Calculated properties

- (OH + H)/Si$_{0.5}$Ge$_{0.5}$(100) (Si–OH and Ge–H on each dimer, alternate sides of the row), surface Si atom (bonded to 3 Ge, and to O of the adsorbate; 2.7 Å below the adsorbate-free surface's top heavy atom) beside reacted N2O (split into N2 (with no bond to the surface) and O (on Si)), θ = 0.82 nm⁻²: r²SCAN+rVV10 (remark: one random arrangement of the alloy; other products may be lower) shortest bond length Si-Ge 2.37 Å, longest bond length Si-Ge 2.40 Å, bond length Si-O (to the adsorbate) 1.65 Å
- a-InGaZnO$_4$ (cooling rate 3 K/ps), O atom (bonded to 1 In and 2 Ga; 2.81 Å from the defect) at an O vacancy holding two H (charge +2; as one H on metal and a hydroxyl; the missing O was bonded to 2 In and 2 Zn; nearest metals In at 2.1 Å, In at 2.1 Å, Zn at 2.2 Å, Zn at 2.5 Å and Ga at 3.4 Å): r2SCAN (remark: not checked against measurements; a learned potential made the glass; without the cell's charged background, about 0.2 eV higher per unit of positive charge; with the core hole its sign may differ) initial-state O 1s binding-energy shift (relative to its element's mean in the defect-free film) 0.68 eV, initial-state O 1s binding-energy shift (relative to the same atom without the defect) 0.22 eV
- gaseous ZrCpH, name: (cyclopentadienyl)hydridozirconium: binary-encounter-Bethe (BEB) theory on G0W0 levels//ωB97X-D3(BJ) (remark: not checked against measurements) electron-impact ionization rate coefficient (Maxwellian electrons, kT = 2 eV) 2.2e-15 m³/s, electron-impact ionization rate coefficient (Maxwellian electrons, kT = 3 eV) 1e-14 m³/s, electron-impact ionization rate coefficient (Maxwellian electrons, kT = 5 eV) 4.4e-14 m³/s, electron-impact ionization rate coefficient (Maxwellian electrons, kT = 10 eV) 1.7e-13 m³/s
- unmodified copper (110), ordered monolayer of the amine C4H11N (R-NH2 → RNH2*, R = butyl), molecular coverage 5.58 nm⁻², 1 per periodic cell: optB88-vdW on rev-vdW-DF2 geometries (remark: not checked against measurements; a thicker slab binds a little more weakly) reaction energy per molecule (from the uncoated surface and the gas, negative if favourable) -1.14 eV
- adsorbed N atom on the bare (100) surface of nickel, θ = 1.04 nm⁻²: r²SCAN+rVV10 (remark: this method missed its lab check) adsorption energy (negative if bound) -5.99 eV, adsorption energy (against half a free N2 molecule) -1.19 eV
- reaction Mo((CH3)3CN)2Cl2* → Mo(CH3C(CH2)(CH3)N)((CH3)3CN)Cl2* + H* on Mo(110) precovered with 9.1 CO per nm², 1.75 nm² surface supercell: harmonic transition-state theory on rev-vdW-DF2 (remark: this method missed its lab check on clean surfaces' barriers; the surface itself rearranges; the layer rearranges into a higher form than its reference, and a lower one may exist; it may split as it lands; a ligand has nearly left the adsorbed molecule; may be too fast, as any rise to the separated fragments isn't counted) log10 of the forward rate constant in s⁻¹ (200 °C) 5.8, log10 of the forward rate constant in s⁻¹ (300 °C) 7.1, log10 of the forward rate constant in s⁻¹ (400 °C) 8.0
- uncoated AlN(10$\bar{1}$0) substrate, ordered monolayer of the thiol C12H10S (R-SH → RS* + H*, R = biphenyl-4-yl, H* on a surface anion), molecular coverage 2.59 nm⁻², 2 per periodic cell: rev-vdW-DF2 (remark: this kind of calculation missed its lab check; such tilts were far too large) mean tilt of the tails from the surface normal 56.5 degrees
- alpha-cristobalite SiO$_2$ (101) surface carrying 4.9 × 10¹⁴ single silanols/cm², band of the antisymmetric C-H stretch of CH3 bonded to C (4 modes per cell) at the reacting site after the step O-HfCl3* + iPrOH → O-HfCl2(OiPr)* + HCl (earlier: HfCl4 binds at O-H and loses Cl as HCl), 1.6 nm² supercell: rev-vdW-DF2 (remark: such values missed their lab check in r2SCAN+rVV10; the product may have lower forms) harmonic wavenumber (intensity-weighted mean) 3019 cm-1